Calculated properties

| Compound | Symmetry | Case | Method | Remark | Result | observed |
|---|---|---|---|---|---|---|
| orthorhombic Fe4CoNiPt2 | #47 | superlattice, 1/1 stacking | DFT (PBEsol) | - | volumetric mass density 12.47 g/cm^3; mean nearest-neighbour distance 2.490 Å; a-axis lattice constant 2.621 Å; lattice parameter b 3.578 Å; lattice parameter c 10.38 Å; average bond length from Co to its 12 closest atoms 2.551 Å | - |
| FeCoB2 | Pbcm | 2 + 2 superlattice | DFT (PBE) | not the ground state | V/N 7.9 A^3/atom | - |
| tetragonal CuAgIn2S4 | #115 | superlattice, 2/2 stacking | DFT-LDA | - | V/N 21.8 A^3/atom | - |
| tetragonal SrPd2Ge2 | #139 | - | DFT (PBE) | - | density of states within about 0.4 eV of the Fermi energy 0.550 states/eV per atom | - |
| hexagonal BaLaAl4 | #191 | - | DFT (PBEsol) | - | formation energy -0.31 eV per atom | - |
| PtClBr | - | nanosheet, bilayer, 180° twist, Br on top of Pt | PW91 | doubtful | electron work function 5.32 eV | - |
| M-type LuTaO4 | C2/c | - | DFT (PBE) | - | a-axis lattice constant 6.939 Å; lattice parameter b 10.88 Å; lattice parameter c 5.050 Å; volumetric mass density 9.700 g/cm^3; mean nearest-neighbour distance 1.968 Å; ∠(a, c) of the conventional cell 131.1 ° | LuTaO4 (phase not stated): density 9.75 g/cm³ |
| orthorhombic InAlGaN3 | #25 | superlattice, 2/2 stacking | DFT (PBEsol) | - | electron effective mass 0.14 m_e | - |